Simulation summary

| Compound | Symmetry | Case | Method | Result | measured |
|---|---|---|---|---|---|
| GaAlS$_3$ | R3m | without spin polarization | r2SCAN+rVV10 | crystal density 3.41 g cm⁻³; cohesive energy 4.14 eV atom⁻¹ | - |
| In$_6$B | C2/m | - | r2SCAN | crystal density 6.93 g cm⁻³; cohesive energy 2.88 eV atom⁻¹; total DOS at the Fermi energy 0.37 per eV per atom | - |
| YMn4Al8 | I4/mmm | - | r2SCAN | crystal density 4.33 g cm⁻³; ΔE vs. competing phases -9 meV/atom; cohesive energy 3.89 eV atom⁻¹; total DOS at the Fermi energy 0.30 per eV per atom | - |
| Sr2Al2O5 | Cc | - | r2SCAN | crystal density 4.20 g cm⁻³; ΔE vs. competing phases 34 meV/atom; cohesive energy 6.00 eV atom⁻¹ | - |
| Sc2MgFe | I4/mmm | - | r2SCAN | crystal density 3.56 g cm⁻³; ΔE vs. competing phases 180 meV/atom; cohesive energy 3.51 eV atom⁻¹; total DOS at the Fermi energy 0.70 per eV per atom | - |
| AgGa2ZrO6 | P2/m | - | r2SCAN | crystal density 4.68 g cm⁻³; ΔE vs. competing phases 150 meV/atom; cohesive energy 5.19 eV atom⁻¹ | - |
| CuRh2O6 | Pnnm | - | r2SCAN+U+rVV10 | crystal density 6.70 g cm⁻³; ΔE vs. competing phases 81 meV/atom | - |
| Sn$_2$SbO$_6$ | C2/c | - | r2SCAN+rVV10 | crystal density 6.80 g cm⁻³; ΔE vs. competing phases 86 meV/atom; cohesive energy 4.72 eV atom⁻¹; total DOS at the Fermi energy 0.05 per eV per atom | - |
| LaFe$_4$Al$_8$ | I4/mmm | - | r2SCAN | crystal density 4.83 g cm⁻³; ΔE vs. competing phases -10 meV/atom; cohesive energy 4.28 eV atom⁻¹; total DOS at the Fermi energy 0.49 per eV per atom | - |
| Cu$_4$AlP$_2$ | Pmm2 | - | r2SCAN+rVV10 | crystal density 6.17 g cm⁻³; ΔE vs. competing phases 296 meV/atom; cohesive energy 3.87 eV atom⁻¹; total DOS at the Fermi energy 0.34 per eV per atom | - |
| TaNb$_3$Be$_4$B$_4$ | Pmm2 | - | r2SCAN | crystal density 7.46 g cm⁻³; ΔE vs. competing phases -4 meV/atom; cohesive energy 6.32 eV atom⁻¹; total DOS at the Fermi energy 0.05 per eV per atom | - |
| ZrSnGe$_2$ | C2/m | - | r2SCAN | crystal density 7.07 g cm⁻³; ΔE vs. competing phases 69 meV/atom; cohesive energy 4.58 eV atom⁻¹; total DOS at the Fermi energy 0.30 per eV per atom | - |
| TiTa3C | Pm | - | r2SCAN | crystal density 13.01 g cm⁻³; ΔE vs. competing phases 76 meV/atom; cohesive energy 7.60 eV atom⁻¹; total DOS at the Fermi energy 0.75 per eV per atom | - |
| TiTaCr | P3m1 | - | r2SCAN | crystal density 10.00 g cm⁻³; ΔE vs. competing phases 84 meV/atom; cohesive energy 5.30 eV atom⁻¹; total DOS at the Fermi energy 0.93 per eV per atom | - |
| V$_2$SiO$_6$ | P1 | - | r2SCAN+U | crystal density 3.86 g cm⁻³; ΔE vs. competing phases 70 meV/atom | - |
| NiRh4Bi5 | P-6m2 | - | r2SCAN+rVV10 | crystal density 12.35 g cm⁻³; ΔE vs. competing phases 31 meV/atom; cohesive energy 4.25 eV atom⁻¹; total DOS at the Fermi energy 0.58 per eV per atom | - |
| BaC2O4·H2O | C2/m | - | r2SCAN+rVV10 | crystal density 3.54 g cm⁻³; ΔE vs. competing phases 40 meV/atom; cohesive energy 5.39 eV atom⁻¹ | - |
| Bi$_2$O$_3$ | Pnma | - | r2SCAN | crystal density 8.40 g cm⁻³; ΔE vs. competing phases 35 meV/atom; cohesive energy 3.84 eV atom⁻¹ | Bi2O3 (P21/c): cohesive energy 1735.6 kJ/mol (298 K, standard enthalpy of atomisation); Bi2O3 (bismite, P21/c): density 9.37 g/cm³ |
| VTlH | P4/nmm | - | r2SCAN | crystal density 9.23 g cm⁻³; ΔE vs. competing phases 60 meV/atom; cohesive energy 3.16 eV atom⁻¹; total DOS at the Fermi energy 0.27 per eV per atom | - |
| NdNi2SbO6 | #176 | - | r2SCAN+U+rVV10 | crystal density 6.88 g cm⁻³; ΔE vs. competing phases 42 meV/atom | - |
| CdAl$_3$Sb$_5$ | C2 | - | r2SCAN+rVV10 | crystal density 4.81 g cm⁻³; ΔE vs. competing phases 46 meV/atom; cohesive energy 3.08 eV atom⁻¹ | - |
| SrSn$_8$ | P$\bar{3}$m1 | - | r2SCAN+rVV10 | crystal density 5.59 g cm⁻³; ΔE vs. competing phases 27 meV/atom; cohesive energy 3.48 eV atom⁻¹; total DOS at the Fermi energy 0.05 per eV per atom | - |
| Ba$_2$WS$_5$ | P2$_1$/c | - | r2SCAN | crystal density 4.27 g cm⁻³; ΔE vs. competing phases 30 meV/atom; cohesive energy 4.90 eV atom⁻¹ | - |
| NpPd$_2$Sb | P6$_3$/mcm | - | r2SCAN+rVV10 | crystal density 11.58 g cm⁻³; ΔE vs. competing phases 13 meV/atom; cohesive energy 4.92 eV atom⁻¹; total DOS at the Fermi energy 0.11 per eV per atom | - |
| V$_9$GaSn$_2$ | P$\bar{3}$c1 | - | r2SCAN | crystal density 6.96 g cm⁻³; ΔE vs. competing phases 13 meV/atom; cohesive energy 4.46 eV atom⁻¹; total DOS at the Fermi energy 0.72 per eV per atom | - |
| Yb2MoN4 | Fd-3m | - | r2SCAN | crystal density 8.71 g cm⁻³; ΔE vs. competing phases 111 meV/atom; cohesive energy 5.13 eV atom⁻¹; total DOS at the Fermi energy 0.33 per eV per atom | - |
| ZrFe2Cu | R3m | - | r2SCAN | crystal density 7.83 g cm⁻³; ΔE vs. competing phases 126 meV/atom; cohesive energy 4.77 eV atom⁻¹; total DOS at the Fermi energy 0.39 per eV per atom | - |
| CoNiPd6Si4 | P-62m | - | r2SCAN | crystal density 8.92 g cm⁻³; ΔE vs. competing phases 53 meV/atom; cohesive energy 4.96 eV atom⁻¹; total DOS at the Fermi energy 0.18 per eV per atom | - |
| NaYIrH$_6$ | F$\bar{4}$3m | - | r2SCAN | crystal density 5.85 g cm⁻³; ΔE vs. competing phases 21 meV/atom; cohesive energy 3.47 eV atom⁻¹; total DOS at the Fermi energy 0.15 per eV per atom | - |
| Zn$_3$O$_2$S | P6$_1$ | - | r2SCAN+rVV10 | crystal density 5.20 g cm⁻³; ΔE vs. competing phases 71 meV/atom; cohesive energy 3.67 eV atom⁻¹ | - |
| Ru$_2$P$_2$Se | P2$_1$ | - | r2SCAN+rVV10 | crystal density 7.49 g cm⁻³; ΔE vs. competing phases 43 meV/atom; cohesive energy 5.27 eV atom⁻¹; total DOS at the Fermi energy 0.12 per eV per atom | - |
| CrIr$_2$Ag | P4/mmm | - | r2SCAN | crystal density 15.49 g cm⁻³; ΔE vs. competing phases 43 meV/atom; cohesive energy 5.30 eV atom⁻¹; total DOS at the Fermi energy 0.62 per eV per atom | - |